Calculated properties

Compound	Space group	System	Method	Remark	Result
zinc-blende Si0.5Ge0.5	-	Li_Si center, substitution level 1/27	DFT-PBEsol	doubtful	substitution energy 1.54 eV
CsHS2O7	No. 2	P_O center (site 7 of 7), substitution level 1/28	DFT-HSE06	-	substitution energy 3.66 eV
SrNiGa3	I4mm	-	BEEF-vdW	-	density of states within about 0.4 eV of the Fermi level 0.503 states/eV per atom
Be3Cd12As2Se13	No. 1	dopants close together	DFT-PBEsol	-	interaction energy of the pair (negative for attraction) -0.989 eV